Calculated properties

Calculations on monoclinic UBaNaN3 (C2/c) with DFT (r2SCAN) yield a conduction-band effective mass at 9° from [10−1] of 2.3 m0, an electron effective mass along b of 3.6 m0 and a conduction-band effective mass at 9° from [101] of 7.0 m0.
With DFT (r2SCAN), we obtain for MoRu2Zn (P4/mmm) an unscreened intraband plasma energy of 4.85 eV, a smallest principal value of unscreened ħω_p of 2.63 eV, an energy of the lowest-lying plasmon of 13.04 eV, a solar absorptivity of the opaque material of 39 %, a daylight transmission at 10 nm thickness of 11 % and a hyperbolic window width of 0.05 eV.